Computed values

compound  symmetry  system  method  remark  result
ordered CdS0.8Te0.2  R3m  -  r2SCAN  -  lowest zone-centre optic mode frequency (negative when imaginary) 22.57 cm⁻¹
Ni2CoGa  F-43m  -  PBEsol  -  lowest zone-centre optic mode frequency (negative when imaginary) 178.8 cm⁻¹
Mg2La2Pd  I4/mmm  in the unit cell of Mg2Sc2Pd  r2SCAN  -  lowest zone-centre optic mode frequency (negative when imaginary) 68.72 cm⁻¹
SrAu4P2  R-3m  -  PBEsol  -  lowest zone-centre optic mode frequency (negative when imaginary) -69.11 cm⁻¹
NbIr  Cmmm  -  r2SCAN  -  lowest zone-centre optic mode frequency (negative when imaginary) 77.03 cm⁻¹
In3AlSb4  R3m  -  r2SCAN  -  lowest zone-centre optic mode frequency (negative when imaginary) 30.36 cm⁻¹
A15 V3Si  Pm-3n  -0.8% uniaxial strain along [111]  HSE06  -  lowest zone-centre optic mode frequency (negative when imaginary) -379.4 cm⁻¹
Rb2HgGeSe4  I-42m  under biaxial strain of -1.5% in the (100) plane, other dimensions fixed  PBEsol  -  lowest zone-centre optic mode frequency (negative when imaginary) 33.81 cm⁻¹; average high-frequency dielectric constant 6.318; direction-averaged n(0) 2.514
Ta2CO  P-3m1  -  SevenNet-l3i5 (machine-learned potential)  -  lowest zone-centre optic mode frequency (negative when imaginary) 59.99 cm⁻¹
PbTe  P21/m  at 1.5 GPa  r2SCAN  -  lowest zone-centre optic mode frequency (negative when imaginary) 25.52 cm⁻¹
Y2BiSbS6  Pm  -  r2SCAN  -  lowest zone-centre optic mode frequency (negative when imaginary) 53.94 cm⁻¹
Hf4FeNi  P4/mmm  in the unit cell of Ti4FeNi  r2SCAN  -  lowest zone-centre optic mode frequency (negative when imaginary) 69.04 cm⁻¹
Sc3Co2Ga  P4/mmm  -  r2SCAN  -  lowest zone-centre optic mode frequency (negative when imaginary) 110.5 cm⁻¹
L12 NbRu3  -  -1% axial strain in the [001] direction  r2SCAN  -  lowest zone-centre optic mode frequency (negative when imaginary) 134.6 cm⁻¹
Sn5GeAs6  Cm  -  PET-MAD-S 1.6+D3(BJ) (machine-learned potential)  -  lowest zone-centre optic mode frequency (negative when imaginary) 46.73 cm⁻¹
MgPd2Sn  Fm-3m  -  HSE06  -  lowest zone-centre optic mode frequency (negative when imaginary) 96.32 cm⁻¹
SrAgO2  C2/m  +2.4% axial strain along [001] at fixed cross-section  r2SCAN  -  lowest zone-centre optic mode frequency (negative when imaginary) 65.02 cm⁻¹
Pt3Au2  R-3m  +4.5% shear, axes [11-20] and [0001]  PBEsol  -  lowest zone-centre optic mode frequency (negative when imaginary) 26.86 cm⁻¹
BaTiF6  Cmme  -  PBEsol  doubtful: two programs disagree under PBEsol  lowest zone-centre optic mode frequency (negative when imaginary) -92.26 cm⁻¹
ScIrRhGa  F-43m  in the unit cell of ScIrCoGa  HSE06  -  lowest zone-centre optic mode frequency (negative when imaginary) 190.5 cm⁻¹
Au2CdGeSe2S2  P1  -  HSE06  -  lowest zone-centre optic mode frequency (negative when imaginary) 39.51 cm⁻¹
ordered FrBa0.5Sr0.5F3  Fm-3m  biaxially strained by -2% in the (111) plane  HSE06  doubtful: the cell may not be fully relaxed  lowest zone-centre optic mode frequency (negative when imaginary) -66.88 cm⁻¹
La2AsS  P4/mmm  -  AM05  -  lowest zone-centre optic mode frequency (negative when imaginary) 86.33 cm⁻¹
MoAg2  R-3m  -  EAM (force field)  -  lowest zone-centre optic mode frequency (negative when imaginary) 55.01 cm⁻¹